DFT results

amorphous In-Ga-Zn oxide (In:Ga:Zn = 1:3:6), Zn atom (bonded to 4 O at 1.94 to 2.09 Å), defect-free, quenched sample 6
functional: r²SCAN
remark: such values missed their lab check; a learned potential made the glass
⁶⁷Zn quadrupole coupling C_Q (eQV_zz/h): 21.3 MHz
quadrupole asymmetry parameter η: 0.66

a-InZnO (In:Zn = 5:1), Zn atom (bonded to 5 O at 1.99 to 2.15 Å), quenched structure 3, no defects
functional: HSE06 on r2SCAN geometries
remark: such values missed their lab check; a learned potential made the glass
⁶⁷Zn quadrupole coupling C_Q (eQV_zz/h): -11.5 MHz

a-GaZnO (Ga:Zn = 1:2), Zn atom (bonded to 4 O; 2.70 Å from the defect) at interstitial H (charge -1; as a hydroxyl; nearest metals Zn at 2.5 Å, Zn at 2.6 Å, Ga at 2.7 Å, Zn at 2.7 Å and Ga at 2.7 Å)
functional: r²SCAN
remark: such values missed their lab check; a learned potential made the glass; metals trap two of the electrons, and in HSE06 such forms are almost never as stable as charge +1; includes a lasting rearrangement of the glass
⁶⁷Zn quadrupole coupling C_Q (eQV_zz/h): 28.3 MHz
quadrupole asymmetry parameter η: 0.67

a-InZnO (In:Zn = 1:3), Zn atom (bonded to 4 O; 3.89 Å from the defect) at an O vacancy (charge 0; the missing O was bonded to 3 In and 1 Zn; nearest metals In at 1.8 Å, In at 2.0 Å, Zn at 2.5 Å, In at 2.7 Å and In at 3.5 Å)
functional: LAK on r2SCAN geometries
remark: such values missed their lab check; a learned potential made the glass; it may ionize in a larger cell
⁶⁷Zn quadrupole coupling C_Q (eQV_zz/h): 27.3 MHz

a-GaZnO (Ga:Zn = 1:5), Zn atom (bonded to 4 O; 3.60 Å from the defect) at an O vacancy holding one H (charge -1; as H on metal; the missing O was bonded to 4 Zn; nearest metals Zn at 1.6 Å, Zn at 1.7 Å, Zn at 1.7 Å, Zn at 2.2 Å and Zn at 3.5 Å)
functional: HSE06 on r2SCAN geometries
remark: such values missed their lab check; a learned potential made the glass; metals trap two of the electrons, and in HSE06 such forms are almost never as stable as charge +1
⁶⁷Zn quadrupole coupling C_Q (eQV_zz/h): -14.3 MHz

a-In–Ga–Zn–O with cation ratio In:Ga:Zn = 5:1:3, Zn atom (bonded to 4 O at 1.94 to 2.21 Å), quenched structure 6, no defects
functional: HSE06 on r2SCAN geometries
remark: such values missed their lab check; a learned potential made the glass; the sign means little, as η is near 1
⁶⁷Zn quadrupole coupling C_Q (eQV_zz/h): 26.9 MHz

a-In–Ga–Zn–O with cation ratio In:Ga:Zn = 2:1:3, Zn atom (bonded to 4 O; 1.74 Å from the defect) at an O vacancy with two H 3.6 and 3.9 Å away (charge +2; as one H on metal and a hydroxyl; the missing O was bonded to 1 In and 3 Zn; the metals nearest to the vacant site are Zn at 1.7 Å, Zn at 2.2 Å, Zn at 2.2 Å, In at 2.5 Å and Zn at 3.0 Å)
functional: HSE06 on r2SCAN geometries
remark: such values missed their lab check; a learned potential made the glass
⁶⁷Zn quadrupole coupling C_Q (eQV_zz/h): 20.5 MHz

amorphous In-Zn oxide (In:Zn = 1:5), Zn atom (bonded to 4 O at 1.96 to 2.06 Å), defect-free, quenched sample 3
functional: r²SCAN
remark: such values missed their lab check; a learned potential made the glass
⁶⁷Zn quadrupole coupling C_Q (eQV_zz/h): -11.0 MHz
quadrupole asymmetry parameter η: 0.63

a-GaZnO (Ga:Zn = 1:1), Zn atom (bonded to 4 O; 3.34 Å from the defect) at an O vacancy with one H 2.5 Å away (charge -1; as H on metal; the missing O was bonded to 1 Ga and 2 Zn; the metals nearest to the vacant site are Ga at 1.6 Å, Zn at 1.7 Å, Zn at 2.2 Å, Ga at 2.9 Å and Ga at 3.3 Å)
functional: HSE06 on r2SCAN geometries
remark: such values missed their lab check; a learned potential made the glass; metals trap two of the electrons
⁶⁷Zn quadrupole coupling C_Q (eQV_zz/h): 21.7 MHz

a-In–Ga–Zn–O with cation ratio In:Ga:Zn = 5:1:6, Zn atom (bonded to 5 O; to 4 O without the defect; 3.49 Å from the defect) at an O vacancy holding one H (charge -1; as H on metal; the missing O was bonded to 1 In, 1 Ga and 2 Zn; nearest metals Ga at 1.5 Å, Zn at 1.9 Å, In at 2.0 Å, Zn at 2.7 Å and Zn at 2.8 Å)
functional: LAK on r2SCAN geometries
remark: such values missed their lab check; a learned potential made the glass; it may ionize in a larger cell; metals trap two of the electrons, and in HSE06 such forms are almost never as stable as charge +1
⁶⁷Zn quadrupole coupling C_Q (eQV_zz/h): 15.8 MHz

a-GaZnO (Ga:Zn = 2:1), Zn atom (bonded to 6 O at 1.98 to 2.47 Å), quenched structure 3, no defects
functional: HSE06 on r2SCAN geometries
remark: such values missed their lab check; a learned potential made the glass
⁶⁷Zn quadrupole coupling C_Q (eQV_zz/h): 19.7 MHz

a-In–Ga–Zn–O with cation ratio In:Ga:Zn = 1:1:2, Zn atom (bonded to 4 O; 3.65 Å from the defect) at an O vacancy with one H 2.4 Å away (charge -1; as H on metal; the missing O was bonded to 1 In, 1 Ga and 2 Zn; the metals nearest to the vacant site are Zn at 1.5 Å, Zn at 1.6 Å, In at 2.0 Å, Ga at 3.0 Å and Ga at 3.6 Å)
functional: LAK on r2SCAN geometries
remark: such values missed their lab check; a learned potential made the glass; it may ionize in a larger cell; metals trap two of the electrons, and in HSE06 such forms are almost never as stable as charge +1; includes a lasting rearrangement of the glass
⁶⁷Zn quadrupole coupling C_Q (eQV_zz/h): 24.8 MHz

amorphous In-Zn oxide (In:Zn = 1:2), Zn atom (bonded to 4 O and 1 H; to 4 O without the defect; 1.81 Å from the defect) at interstitial H (charge -1; as H on metal; nearest metals Zn at 1.7 Å, Zn at 1.8 Å, In at 2.9 Å, Zn at 3.0 Å and Zn at 3.2 Å)
functional: LAK on r2SCAN geometries
remark: such values missed their lab check; a learned potential made the glass; usually not the lowest form at this charge
⁶⁷Zn quadrupole coupling C_Q (eQV_zz/h): -16.1 MHz

a-GaZnO (Ga:Zn = 5:1), Zn atom (neighbours O at 1.86, 1.87, 2.11 and 2.42 Å; nearest metal Ga at 2.81 Å; 2.44 Å from the defect) at an O vacancy (charge +2; the missing O was bonded to 2 Ga and 1 Zn; nearest metals Ga at 1.8 Å, Zn at 2.4 Å, Ga at 2.5 Å, Ga at 3.2 Å and Ga at 3.5 Å)
functional: r²SCAN
remark: such values missed their lab check; a learned potential made the glass
⁶⁷Zn quadrupole coupling C_Q (eQV_zz/h): -45.8 MHz
quadrupole asymmetry parameter η: 0.84

a-In–Ga–Zn–O with cation ratio In:Ga:Zn = 2:3:1, Zn atom (bonded to 4 O at 1.96 to 2.02 Å), quenched structure 3, no defects
functional: HSE06 on r2SCAN geometries
remark: such values missed their lab check; a learned potential made the glass
⁶⁷Zn quadrupole coupling C_Q (eQV_zz/h): 19.9 MHz

a-In–Ga–Zn–O with cation ratio In:Ga:Zn = 2:1:1, Zn atom (neighbours O at 1.82, 1.95, 2.01 and 2.12 Å; nearest metal Ga at 2.83 Å; 3.87 Å from the defect) at interstitial H (charge +1; as a hydroxyl; nearest metals Zn at 2.5 Å, In at 2.5 Å, Ga at 2.7 Å, In at 2.7 Å and In at 2.9 Å)
functional: LAK on r2SCAN geometries
remark: such values missed their lab check; a learned potential made the glass; includes a lasting rearrangement of the glass
⁶⁷Zn quadrupole coupling C_Q (eQV_zz/h): -31.1 MHz
quadrupole asymmetry parameter η: 0.59

amorphous In-Zn oxide (In:Zn = 1:1), Zn atom (bonded to 5 O at 1.90 to 2.34 Å), defect-free, quenched sample 5
functional: r²SCAN
remark: such values missed their lab check; a learned potential made the glass
⁶⁷Zn quadrupole coupling C_Q (eQV_zz/h): 23.0 MHz
quadrupole asymmetry parameter η: 0.66

a-InZnO (In:Zn = 2:1), Zn atom (bonded to 3 O; to 4 O without the defect; 3.73 Å from the defect) at interstitial H (charge -1; as a hydroxyl; nearest metals In at 2.4 Å, In at 2.7 Å, In at 2.7 Å, In at 2.8 Å and Zn at 2.8 Å)
functional: LAK on r2SCAN geometries
remark: such values missed their lab check; a learned potential made the glass; the structure isn't a minimum in HSE06; it may ionize in a larger cell; metals trap two of the electrons, and in HSE06 such forms are almost never as stable as charge +1
⁶⁷Zn quadrupole coupling C_Q (eQV_zz/h): 13.4 MHz

amorphous In-Ga-Zn oxide (In:Ga:Zn = 1:2:1), Zn atom (bonded to 4 O; 1.86 Å from the defect) at an O vacancy (charge 0; the missing O was bonded to 1 In and 2 Zn; nearest metals Zn at 1.6 Å, In at 1.6 Å, Zn at 1.9 Å, Ga at 3.4 Å and Ga at 3.6 Å)
functional: LAK on r2SCAN geometries
remark: such values missed their lab check; a learned potential made the glass
⁶⁷Zn quadrupole coupling C_Q (eQV_zz/h): -21.9 MHz

amorphous InGaZnO4 of low density (5.53 g/cm³), Zn atom (bonded to 4 O; 3.34 Å from the defect) at interstitial H (charge -1; as H on metal; nearest metals Ga at 1.5 Å, Ga at 2.7 Å, Ga at 2.8 Å, Ga at 3.2 Å and Zn at 3.3 Å)
functional: LAK on r2SCAN geometries
remark: such values missed their lab check; a learned potential made the glass; usually not the lowest form at this charge; includes a lasting rearrangement of the glass
⁶⁷Zn quadrupole coupling C_Q (eQV_zz/h): -20.3 MHz

a-In–Ga–Zn–O with cation ratio In:Ga:Zn = 1:3:2, Zn atom (bonded to 4 O; 2.97 Å from the defect) at an O vacancy holding one H (charge +1; as H on metal; the missing O was bonded to 1 Ga and 3 Zn; nearest metals Zn at 1.9 Å, Zn at 1.9 Å, Ga at 2.4 Å, Zn at 3.0 Å and Ga at 3.4 Å)
functional: r²SCAN
remark: such values missed their lab check; a learned potential made the glass
⁶⁷Zn quadrupole coupling C_Q (eQV_zz/h): 35.9 MHz
quadrupole asymmetry parameter η: 0.69

amorphous In-Ga-Zn oxide (In:Ga:Zn = 3:2:1), Zn atom (bonded to 3 O; to 4 O without the defect; 2.55 Å from the defect) at an O vacancy holding one H (charge +1; as H on metal; the missing O was bonded to 1 In, 1 Ga and 2 Zn; nearest metals Ga at 1.9 Å, Zn at 2.3 Å, In at 2.5 Å, Zn at 2.6 Å and Ga at 3.2 Å)
functional: LAK on r2SCAN geometries
remark: such values missed their lab check; a learned potential made the glass; includes a lasting rearrangement of the glass
⁶⁷Zn quadrupole coupling C_Q (eQV_zz/h): 55.2 MHz